Within r²SCAN on HSE06 geometries, the C_N–P_Si pair in beta-silicon nitride (space group P6₃/m) (charge -1, spin 1/2, on the N site with 3 Si at a mean 1.74 Å, about Cs symmetry, nucleus: Si with 4 N at 1.68 to 1.74 Å, 3.0 Å from the atom with the most spin, mean of 2 alike) (remark: this charge is never the stable one) is found to have a local spin population from Voronoi analysis of 0.045 electrons.
Fe on Ga's site next to a vacancy of N in wurtzite GaN (space group P63mc) (charge +2, spin 2, about Cs symmetry, nucleus: Ga with 4 N at 1.92 to 1.95 Å, 3.24 Å from the atom with the most spin) was studied in DD-PBE0 on HSE06 geometries, where its local spin population from Voronoi analysis equals 0.009 electrons.
Within r²SCAN on HSE06 geometries, the Sn_Si–V_Si pair in diamond cubic silicon (space group Fd3̄m) (charge +1, spin 1/2, about C2h symmetry, nucleus: Si with 4 Si at 2.35 to 2.36 Å, 3.89 Å from the atom with the most spin, mean of 4 alike) (remark: sensitive to the k-mesh) is found to have a local spin population from Voronoi analysis of 0.020 electrons.
Within r²SCAN on HSE06 geometries, the point defect Ta_Hf in m-hafnium oxide (charge -1, spin 1, about C1 symmetry, nucleus: Hf with 7 O at 2.06 to 2.24 Å, 4.04 Å from the atom with the most spin) is found to have a local spin population from Voronoi analysis of 0.010 electrons.